HSE06 hybrid DFT predicts that Ti3VMo4Pd4 in I4mm has a calculated VBM–CBM gap of 0.00 eV.
vdW-DF-C09 gives Ag substituting for Zn in ScPt6Zn in P4/mmm (1 in 4) a N(E) within ~0.4 eV of E_F of 0.752 states/eV per atom.
PET-OMAD-S (machine-learned potential) predicts that CaRhGeSi2 in I4mm (remark: without LO-TO splitting) has a maximum zone-center phonon frequency (no LO-TO splitting) of 363 cm-1.
WC predicts that the Ni8P(101) surface in I4/mmm (9.4 Å thick film) has a calculated VBM–CBM gap of 0.00 eV.
r2SCAN meta-GGA predicts that a neutral Sb-on-Ca antisite in Ca2Pd3Sb2 in C2/m (28-atom cell) has a N(E) within ~0.4 eV of E_F of 0.371 states/eV per atom.
HISS predicts that the V3C(010) surface in Cmcm (12.6 Å thick film) has a N(E) within ~0.2 eV of E_F of 0.408 states/eV per atom.
WC predicts that the (0001) surface of MgAg4Al2 in R-3m (6.9 Å film) (remark: doubtful) has a work function Φ of 3.80 eV.
BEEF-vdW predicts that CrGeO4 in I41md has a N(E) within ~0.4 eV of E_F of 0.203 states/eV per atom, a spin polarisation near the Fermi level of 99.70 % and a largest single-site spin moment (m_max) of 2.055 μ_B.
HSE06 hybrid DFT gives Ge substituting for N (5-fold site) in K2BC3N3 in Fdd2 (on 1 of 12 sublattice sites) a substitution energy of 3.75 eV.
HSE06 hybrid DFT predicts that the Cs2NaMnH6(11-20) surface in P-3m1 (9.3 Å thick film) has an E_surf of 0.23 J/m².
DFT (PBEsol) predicts that the PtAl3(110) surface in Pnma (7.6 Å thick film) has a N(E) within ~0.2 eV of E_F of 0.392 states/eV per atom.
DFT (PBEsol) predicts that MgZn3STe3 in Amm2 has a K_0 of 49 GPa.
r2SCAN meta-GGA predicts that the BaPtSi3(100) surface in I4mm (8.8 Å thick film) has an E_surf of 0.86 J/m².
HSE06 hybrid DFT predicts that Pr2SOTe in F222 has a largest single-site spin moment (m_max) of 1.904 μ_B.
PET-OMat-S (machine-learned potential) gives a neutral Zr vacancy (site 2 of 2) in Hf4Zr2C3N3 in Pmm2 (pure-element reservoirs, 24-atom supercell) an E_f of 4.44 eV.
HSE06 hybrid DFT predicts that Cr substituting for Fe in CaFeNiSi2 in I-4m2 (1 in 5) (remark: doubtful) has a substitution energy of -3.01 eV.
DFT (PBEsol) predicts that Cl substituting for O (site 3 of 3) in Y2ZrO5 in C2/c (on 1 of 20 sublattice sites) has a total spin magnetic moment of the cell of 1 μ_B and a largest single-site spin moment (m_max) of 0.166 μ_B.
r2SCAN meta-GGA gives the Ta3Mo4(101) surface in I4/mmm (9.5 Å thick film) a mean nearest-neighbor separation of 2.652 angstrom, a separation of the film's two opposite outermost atomic planes of 8.784 angstrom and a minimum nearest-neighbour distance of 2.565 angstrom.
MACE-MPA-0 (machine-learned potential) predicts that Rh substituting for Ir in VMnIr2 in P4/mmm (1 in 16) has a substitution energy of 0.21 eV.
r2SCAN+SOC gives Cs2PbF6 in P-3m1 a volume of 19.9 Å³ per atom.
mBEEF gives the LaFe2Si(11-20) surface in R3m (7.8 Å thick film) a net magnetic moment μ of 0.97 μ_B/atom.
DFT (PBEsol) gives BaMgAsH in P4/nmm a volume of 22.4 Å³ per atom.
DFT (PBEsol) gives Sc substituting for Ba (site 2 of 3) in Ba3SrRu4O12 in Pm (on 1 of 6 sublattice sites) a lattice constant a of 5.571 angstrom, a cell parameter along the b axis of 7.884 angstrom, a lattice parameter c of 5.607 angstrom and a change in average atomic volume of -1.035 %.
vdW-DF2 predicts that the (001) surface of Ti2TaMo6 in C2/m (8.2 Å film) has a N(E) within ~0.2 eV of E_F of 1.056 states/eV per atom.
DFT (PBEsol) predicts that Zr6MnSi2 in P-62m has a heat of formation of -0.53 eV atom⁻¹.
MACE-MPA-0 (machine-learned potential) gives Co4PtNi2 in R3m an elastic tensor component C44 of 86.57 GPa, a Poisson's ratio from the Hill-averaged bulk and shear moduli of 0.286, a v_L (polycrystal) of 5.553 km s⁻¹, an aggregate shear-wave velocity V_S of 3.041 km s⁻¹ and an elastic-constant Debye temperature T_D of 442.0 K.
optB88-vdW gives W3Ag in Pm-3m a N(E) within ~0.4 eV of E_F of 0.585 states/eV per atom.
r2SCAN meta-GGA gives Li substituting for Cu in TiAgCu4 in F-43m (1 in 16) a N(E) within ~0.4 eV of E_F of 0.559 states/eV per atom.
r2SCAN+rVV10 predicts that Mo4AlSi3Ge4 in Imm2 has a volume of 14.3 Å³ per atom.
DFT (PBEsol) gives a neutral Te antisite on the Pb site (next to 5 Se and 1 Te) in Pb5CdSe3Te3 in P1 (pure-element reservoirs, 24-atom supercell) an E_f of 1.52 eV.
DFT-LDA predicts that Cd6Te5Se in Cm (remark: doubtful: it includes the strain energy of another functional's geometry) has a heat of formation of -0.23 eV atom⁻¹.
optPBE-vdW predicts that a neutral Sn vacancy in CsKZnSn in Ama2 (pure-element reservoirs, 32-atom supercell) (remark: doubtful: it includes the strain energy of another functional's geometry) has an E_f of 1.85 eV.